{"formula": "rhombohedral KHV2O6", "sg": "R3, No. 146", "xc": "vdW-DF-C09", "average volume per atom [A^3/atom]": 12.3}